First-principles data

rev-vdW-DF2 predicts that an ordered monolayer of the sulfonic acid C10H5F17O3S (R-SO3H → RSO3* + ½ H2, R = 1H,1H,2H,2H-perfluorodecyl) on clean Pt(111) (packing density 2.5 molecules/nm², 1 per supercell) (remark: this kind of calculation missed its lab check; such tilts were far too large) has a chain tilt angle from the surface normal of 51 deg.